Calculated properties

Task: estimate the DFT (r2SCAN) result for rhombohedral scandium osmium germanide (Sc2Os3Ge) (No. 166).
Answer: cell volume per atom 16.5 Å³/atom

Task: estimate the HSEsol result for monoclinic Ba6Sn2NBr (No. 14).
Answer: total magnetic moment per atom 0.00 Bohr magnetons per atom